B3PW91 run on Br3Cd2ClO4Pb4 (space group P1, No. 1) (remark: doubtful: it includes the strain energy of another functional's geometry) finished: mixing enthalpy with respect to C2/m Pb2CdO2Cl2 and C2/m Pb2CdO2Br2 = 0.784 meV per atom
mBEEF run on OSSb2Se (space group C2/m, No. 12), two-dimensional (2D) nanosheet, 2 layers thick finished: valence band maximum below the vacuum level = 5.56 eV
r2SCAN run on Cu6MoO8 (space group Pm-3, No. 200), N substituting for O, site fraction 1/16 finished: a-axis lattice constant = 5.430 Å, doped-site bond distance d_avg, averaged over the 4 nearest neighbours = 1.931 Å, volumetric strain based on volume per atom = -0.140 %
MACE-MPA-0 (machine-learned potential) run on Al3GaIn2N6 (space group Pm, No. 6), neutral N vacancy (site 2 of 6), 24 atoms per supercell, pure elements as reference finished: defect formation enthalpy ΔHf = 2.46 eV
r2SCAN run on IrPd3Pt4 (space group C2/m, No. 12), Au substituting for Pd (next to 4 Pd and 8 Pt), site fraction 1/12 finished: substitution energy = 0.21 eV
PBEsol run on cotunnite-type calcium fluoride, Rh substituting for Ca, site fraction 1/8 finished: net spin magnetisation per cell = 3 μB, max. atomic spin moment ms = 2.255 μB
PBEsol+DMFT run on BFe2Ni (space group Pnma, No. 62), (100) face, 7.9-Å-thick slab finished: maximum long-time d-shell magnetic moment in the paramagnetic phase = 2.380 μB, maximum instantaneous local moment of a d shell = 2.641 μB
vdW-DF2 run on Cd2Mg3O8Zn3 (space group Pm, No. 6), Li substituting for Zn (site 3 of 3), site fraction 1/6 finished: calculated largest spacing between adjacent energy levels near the Fermi level = 1.170 eV, calculated gap between the highest occupied and lowest unoccupied levels = 0.000 eV